Simulation summary

YTaN$_{2}$O (P4mm) (under 10 GPa pressure) was studied in r2SCAN, where its hole effective mass (harmonic mean over directions) equals 0.441 m_e.